Within MVS, K2RbNbO4 (space group I-4) (remark: doubtful) is found to have a hole effective mass (harmonic mean over directions) of 4.461 m₀.